First-principles data

hexagonal hafnium nitride (HfN) (P6₃mc)
functional: r²SCAN+SOC
remark: doubtful: it includes the strain energy of another functional's geometry
energy relative to the rocksalt structure: 469.9 meV/atom

CsBr (P63/mmc)
functional: MACE-MPA-0+D3(BJ) (machine-learned potential)
energy relative to the rocksalt structure: 77.01 meV/atom

GeS (P63mc)
functional: LDA
remark: doubtful: it includes the strain energy of another functional's geometry
energy relative to the rocksalt structure: 194.6 meV/atom

hexagonal lead telluride (PbTe) (P6₃/mmc)
functional: PET-MAD-S 1.6 (machine-learned potential)
energy relative to the rocksalt structure: 31.66 meV/atom

hexagonal vanadium carbide (VC) (P6̄m2)
functional: PET-MAD-S 1.6 (machine-learned potential)
energy relative to the rocksalt structure: 226.5 meV/atom

cubic tin monoselenide (SnSe) (F4̄3m)
functional: GGA-PBEsol
energy relative to the rocksalt structure: 332.4 meV/atom

hexagonal sodium iodide (NaI) (P6₃/mmc)
functional: PBEsol+D3(BJ)
remark: doubtful: it includes the strain energy of another functional's geometry
energy relative to the rocksalt structure: 109.6 meV/atom

hexagonal tin(II) telluride (SnTe) (P6₃/mmc), NiAs-type input structure
functional: MS2
remark: doubtful: it includes the strain energy of another functional's geometry
energy relative to the rocksalt structure: 61.77 meV/atom

cubic lead selenide (PbSe) (F4̄3m)
functional: r²SCAN+rVV10
remark: doubtful: it includes the strain energy of another functional's geometry
energy relative to the rocksalt structure: 312.5 meV/atom

wurtzite indium antimonide (P6₃mc), optimized starting from the Cmc2_1 phase
functional: LDA
remark: doubtful: it includes the strain energy of another functional's geometry
energy relative to the rocksalt structure: -77.72 meV/atom

zinc-blende CdTe (F-43m)
functional: GGA-PBE
energy relative to the rocksalt structure: -179.5 meV/atom

cubic potassium bromide (KBr) (Pm3̄m)
functional: PET-OMat-S (machine-learned potential)
energy relative to the rocksalt structure: 72.05 meV/atom

hexagonal lutetium monosulfide (LuS) (P6₃/mmc)
functional: GGA-PBEsol
remark: doubtful
energy relative to the rocksalt structure: 91.75 meV/atom

wurtzite magnesium oxide
functional: GGA-PBEsol
remark: doubtful: it includes the strain energy of another functional's geometry
energy relative to the rocksalt structure: 115.1 meV/atom

NaF (P63/mmc)
functional: PET-MAD-S 1.6 (machine-learned potential)
energy relative to the rocksalt structure: 68.93 meV/atom

tetragonal yttrium nitride (YN) (P4/nmm)
functional: PET-MAD-S 1.6 (machine-learned potential)
energy relative to the rocksalt structure: 515.6 meV/atom

GeSb (P4/mmm)
functional: r²SCAN
remark: doubtful: it includes the strain energy of another functional's geometry
energy relative to the rocksalt structure: 100.2 meV/atom

cubic lithium fluoride (LiF) (Pm3̄m)
functional: LDA
energy relative to the rocksalt structure: 273.0 meV/atom

B3 magnesium sulfide
functional: GGA-PBE
energy relative to the rocksalt structure: 53.27 meV/atom

rock-salt AgCl (Fm-3m), started as P21/m
functional: MACE-MPA-0+D3(BJ) (machine-learned potential)
energy relative to the rocksalt structure: 0.00 meV/atom

zinc-blende niobium nitride (F4̄3m)
functional: revPBE
remark: doubtful: it includes the strain energy of another functional's geometry
energy relative to the rocksalt structure: 220.9 meV/atom

hexagonal aluminum nitride (AlN) (P6₃/mmc)
functional: GGA-PBEsol
energy relative to the rocksalt structure: 165.3 meV/atom

cubic barium sulfide (BaS) (F4̄3m)
functional: GGA-PBEsol
energy relative to the rocksalt structure: 280.4 meV/atom

hexagonal erbium monosulfide (ErS) (P6₃/mmc)
functional: GGA-PBEsol
remark: doubtful: it includes the strain energy of another functional's geometry
energy relative to the rocksalt structure: 180.4 meV/atom

GeSe (P63mc)
functional: GGA-PBE
remark: doubtful: it includes the strain energy of another functional's geometry
energy relative to the rocksalt structure: 90.53 meV/atom

hexagonal AsTe (P6₃/mmc), B4-type starting model
functional: PET-OMAD-S (machine-learned potential)
energy relative to the rocksalt structure: 225.5 meV/atom

B3 titanium carbide
functional: rSCAN
remark: doubtful: it includes the strain energy of another functional's geometry
energy relative to the rocksalt structure: 688.2 meV/atom

HfC (P63/mmc), started as wurtzite
functional: LDA
remark: doubtful: it includes the strain energy of another functional's geometry
energy relative to the rocksalt structure: 338.1 meV/atom

ZrC (P-6m2)
functional: r²SCAN
energy relative to the rocksalt structure: 759.0 meV/atom

hexagonal lutetium monoselenide (LuSe) (P6₃/mmc)
functional: PET-OMAD-S (machine-learned potential)
energy relative to the rocksalt structure: -69.38 meV/atom

alpha-CsCl (Pm-3m)
functional: PET-MAD-S 1.6 (machine-learned potential)
energy relative to the rocksalt structure: -10.36 meV/atom

cubic thulium antimonide (TmSb) (F4̄3m)
functional: MACE-MPA-0 (machine-learned potential)
energy relative to the rocksalt structure: 524.7 meV/atom